Calculated properties

Task: estimate the r2SCAN result for Mg2Ag3Zn2 intermetallic [C2/m, monoclinic].
Answer: 4d orbital population per Ag atom (occupied states) 9.9, mean energy of the filled silver 4d states measured from the Fermi level -5.37 eV, 3d orbital population per Zn atom (occupied states) 10 and mean energy of the filled zinc 3d states measured from the Fermi level -7.81 eV

Task: estimate the r2SCAN result for Cs2Mg(SeO4)2·6H2O [P2_1/c, monoclinic].
Answer: 2p orbital population per O atom (occupied states) 5.0 and DOS-weighted average of E − E_VBM over occupied O 2p states -2.36 eV

Q: What does r2SCAN+rVV10 give for C22H18Br4O4 [C2/m, monoclinic]?
A: The 4p orbital population per Br atom (occupied states) is 4.9 and the DOS-weighted average of E − E_VBM over occupied Br 4p states is -3.33 eV.

Task: estimate the r2SCAN+rVV10 result for AgSeTeY [P2_1, monoclinic].
Answer: 4d orbital population per Ag atom (occupied states) 9.9, DOS-weighted average of E − E_VBM over occupied Ag 4d states -4.21 eV, 4d orbital population per Y atom (occupied states) 1.8, 5s orbital population per Te atom (occupied states) 1.7, DOS-weighted average of E − E_VBM over occupied Te 5s states -11.18 eV and 5p orbital population per Te atom (occupied states) 4.7

Q: What does r2SCAN give for the bismuth scandium niobium oxide BiSc2NbO8 [Cmmm, orthorhombic]?
A: The 4d orbital population per Nb atom (occupied states) is 2.4, the DOS-weighted average of E − E_VBM over occupied Nb 4d states is -3.83 eV, the 2p orbital population per O atom (occupied states) is 4.9 and the DOS-weighted average of E − E_VBM over occupied O 2p states is -2.32 eV.

Task: estimate the r2SCAN result for Ba2Zn7In intermetallic [P-4m2, tetragonal].
Answer: 5p orbital population per In atom (occupied states) 3.3 and mean energy of the filled indium 5p states measured from the Fermi level -2.28 eV

Q: What does r2SCAN+U+rVV10 give for the cesium manganese indium chloride CsMn2InCl6 [C2/c, monoclinic]?
A: The 5p orbital population per Cs atom (occupied states) is 6.0, the DOS-weighted average of E − E_VBM over occupied Cs 5p states is -7.67 eV, the 3d orbital population per Mn atom (occupied states) is 5.2, the DOS-weighted average of E − E_VBM over occupied Mn 3d states is -3.58 eV, the 5s orbital population per In atom (occupied states) is 1.9 and the DOS-weighted average of E − E_VBM over occupied In 5s states is -2.04 eV.

Q: What does r2SCAN give for the calcium platinum gallium germanide Ca2Pt2Ga3Ge [Cm, monoclinic]?
A: The 5d orbital population per Pt atom (occupied states) is 9.0, the mean energy of the filled platinum 5d states measured from the Fermi level is -3.70 eV, the 4s orbital population per Ga atom (occupied states) is 1.3, the mean energy of the filled gallium 4s states measured from the Fermi level is -6.46 eV, the 4p orbital population per Ga atom (occupied states) is 2.4 and the mean energy of the filled gallium 4p states measured from the Fermi level is -3.11 eV.